Computed values

PET-OMat-S (machine-learned potential) predicts that a neutral Si antisite on the Ge site (SiGe) (next to 1 Ge and 3 Si) in trigonal ordered Ge1.5Si1.5C in P3m1 (32-atom supercell, elemental reference states) has a formation enthalpy of -0.24 eV.
DFT (LDA) predicts that a neutral Ge antisite on the Si site (GeSi) (site 1 of 2) in monoclinic ordered Ge0.25Si0.75O2 in C2 (24-atom supercell, elemental reference states) has a formation enthalpy of 3.71 eV.
DFT (PBEsol) predicts that a neutral vacancy on the B sublattice (VB) in CrB-type WB (in the tungsten-rich limit, using a cell of 28 atoms) has a formation enthalpy of -0.36 eV.
vdW-DF-cx predicts that a neutral Al antisite on the P site (AlP) in monoclinic In2AlPAs2 in Cm (36-atom supercell, elemental reference states) (remark: doubtful: it includes the strain energy of another functional's geometry) has a formation enthalpy of 2.71 eV.